compound, case, method, remark, result
antiferrodistortive STO, "vacancy–Mg defect pair (Va(O)–Mg(Ti)), charge state +1, S = 1/2, at the O site coordinated by 4 Sr and 2 Ti at an average distance of 2.49 Å, approximately C1 symmetry", r2SCAN on HSE06 geometries, this charge is never the stable one; some of the distortion may be the host's own, total net spin on magnesium atoms 0.00 electrons; total net spin on oxygen atoms 1.08 electrons; total net spin on strontium atoms -0.01 electrons; total net spin on titanium atoms -0.07 electrons
magnesia, "vanadium incorporated on the Mg sublattice, charge +2, spin 1/2, about D4h symmetry", r2SCAN on HSE06 geometries, -, total net spin on magnesium atoms 0.01 electrons; total net spin on oxygen atoms 0.03 electrons; total net spin on vanadium atoms 0.96 electrons